Task: estimate the r²SCAN+rVV10 result for FeZr₂Hf₃Sb₃ [P6̄2m].
Answer: E_form -0.59 eV/atom

Q: What does r²SCAN give for CdHg₄S₅ [P3₂21]?
A: The E_form is -0.34 eV/atom.

Q: What does r²SCAN+D4 give for Hg₅O₄Cl₂ [C2/m]?
A: The E_form is -0.51 eV/atom.

Q: What does GGA-PBE give for Fe3Co2Si3 [P63/mcm]?
A: The E_form is -0.42 eV/atom.

Task: estimate the r²SCAN result for In₃NaSe₄ [I422].
Answer: E_form -0.77 eV/atom

Task: estimate the GGA-PBE result for spinel In₂MnO₄.
Answer: E_form -1.48 eV/atom

Task: estimate the r²SCAN result for Tl2AlF4 [I4/mmm].
Answer: E_form -2.67 eV/atom

Q: What does GGA-PBE give for Rh₃Fe₅ [Im3̄m]?
A: The E_form is -0.04 eV/atom.